CuPt-ordered In2PAs (R3m), (11-20) surface, 4.2 Å film by DFT (PBE) → electron affinity 3.58 eV
Cd₂SrP₂, slab cut parallel to the (0001) plane, thickness t ≈ 15 Å (ordered-cell indices) by DFT (PBEsol) → calculated electronic band gap 0.62 eV
MoW₂S₄Se₂ (Cm, monoclinic), free-standing 2D crystal, 2 layers thick by PBE+D3(BJ) (remark: doubtful) → E_vac − E_VBM 5.58 eV
marcasite iron ditelluride (010) surface, 12.5 Å slab by MACE-MPA-0 (machine-learned potential) → surface energy 0.54 J/m²